Calculations on Ta$_2$ScLuO$_8$ (I$\bar{4}$m2, No. 119) with HSE yield a calculated electronic band gap of 5.75 eV.